DFT results

| Crystal | System | Functional | Remark | Solution energy (relative to the free gas, negative if bound) [eV] |
|---|---|---|---|---|
| SiO₂ glass | one HF molecule, most stable location in one simulation box, center-to-nearest-atom distance in undisturbed glass: 2.57 Å, shortest contact: H···O 1.66 Å | r2SCAN on r2SCAN+rVV10 geometries | not checked against measurements; a learned potential made the glass | -0.38 |